Computed values

trirutile WCr2O6 (spins ferromagnetic) was studied in RPBE, where its net magnetic moment equals 0.67 μB per atom.
the potassium rubidium manganese oxide KRbMn2O3 in R-3m (at 3 GPa) was studied in DFT (r2SCAN), where its net magnetic moment equals 1.39 μB per atom.
WC-type vanadium carbide (+2% biaxial strain in the (0001) plane) was studied in WC, where its net magnetic moment equals 0.33 μB per atom.
Within DFT (r2SCAN), the barium manganese aluminum oxide BaMn2Al2O6 in I-42m is found to have a net magnetic moment of 0.00 μB per atom.
the potassium iron chromium fluoride KFeCrF6 in Imma was studied in DFT (r2SCAN), where its net magnetic moment equals 0.00 μB per atom.
Within DFT (LDA), the Mo-Co compound MoCo3 in Pm-3m (on the lattice of NbCo3) is found to have a net magnetic moment of 0.00 μB per atom.
Within rev-vdW-DF2, the scandium iridium cobalt oxide Sc2IrCoO6 in P4mm is found to have a net magnetic moment of 0.04 μB per atom.
Within DFT (LDA), the chromium molybdenum carbide CrMoC2 in R-3m is found to have a net magnetic moment of 0.36 μB per atom.
Within DFT (PBEsol), the Fe-Pt-Ni compound Fe2PtNi in Pmmm (on the lattice of Fe2PtPd) is found to have a net magnetic moment of 1.68 μB per atom.
Within rSCAN, manganese nickel nitride in P-4m2 (+2.4% biaxial strain in the (001) plane) is found to have a net magnetic moment of 0.00 μB per atom.
SrVSi3O9 in P-6c2 was studied in PBE+U, where its net magnetic moment equals 0.00 μB per atom.
Within DFT (PBEsol), Ce4Se3O4 in Amm2 is found to have a net magnetic moment of 0.18 μB per atom.